Simulation summary

| Crystal | Symmetry | Case | Functional | Result |
|---|---|---|---|---|
| (110)-oriented monoclinic Sc2CrF8 surface | C2/m | 5.1 Å thick layer | HISS | calculated energy gap 5.98 eV |
| HfTiV2O8 | - | (100) surface slab, slab thickness of about 10 Å, surface indexed in the ordered cell | PBEsol | E_vac − EF 5.95 eV |
| monoclinic ScIrO4 | P21/c | - | r2SCAN | formation energy from the elements -2.05 eV/atom |
| (110)-oriented monoclinic NiSn6Bi surface | C2/m | 10.3 Å thick layer | PBEsol | E_vac − EF 4.21 eV |